DFT results

| compound | symmetry | case | method | remark | result |
|---|---|---|---|---|---|
| BaSrCuAs2 | Cmc21 | +3% shear strain between [001] and [010] | BEEF-vdW | doubtful: it relaxed to a cell whose proportions differ from the given one's by over 8% | density of states within about 0.2 eV of the Fermi energy 0.666 states/eV per atom; E_strained − E_unstrained 1.371 meV atom⁻¹; τ 0.483 GPa |
| titanium carbide Ti2C | P-3m1 | - | LDA | - | density of states within about 0.2 eV of the Fermi energy 0.795 states/eV per atom |